| formula | method | thermal trap depth of the first electron [eV] | E$_{rel}$ (first electron) [eV] | vertical excitation energy of the first trapped electron to the conduction band edge [eV] | E$_{binding}$ [eV] |
|---|---|---|---|---|---|
| vacancy on a four-coordinated site in the polar phase of HfO$_{2}$ for Δμ(O) = −3 eV | VASP (HSE06 single points, Freysoldt) | 2.56 | 1.39 | 3.96 | 0.000 |